Simulation summary

freestanding Hf0.5Zr0.5O2 membrane with (001) faces and 8 cation layers, derived from the tetragonal P42/nmc polymorph, indexed on a 3.6 × 3.6 × 5.2 Å cell, Hf and Zr in alternate planes, with 2 × (O replaced by 2 F) on each face per 26 Å² cell / PBEsol on r²SCAN+rVV10 geometries (remark: not checked against measurements; the film left that phase as it relaxed, and what it became depends on the search) / excess energy per surface area (mean of both faces, relative to the crystal and free HF and H2O at 0 K): -1.174 J/m² / energy relative to the bulk monoclinic (P21/c) phase and free HF and H2O at 0 K: -128.1 meV per cation / energy change from the bare film (per O replaced by 2 F, taking up HF and giving off H2O, negative if favorable): -2.057 eV / magnitude of the difference between its faces' vacuum levels: 0.00 eV
slab model of the orthorhombic Pca21 HfO2 (001) surface (free-standing, 6 cation layers), polar axis c, at -3% biaxial strain, bare, faces named by its polarization as cut / PBEsol on r²SCAN+rVV10 geometries (remark: not checked against measurements; the film left that phase as it relaxed, and what it became depends on the search) / excess energy per surface area (mean of both faces, relative to the equally strained crystal): 1.517 J/m² / energy relative to the bulk monoclinic (P21/c) phase without strain: 546.1 meV per cation / vacuum level at the polarization's positive face minus that at its negative face: -0.01 eV